Formula; Space group; Functional; Atomic volume [Å^3/atom]
LuHBr; R-3m; rVV10; 19.0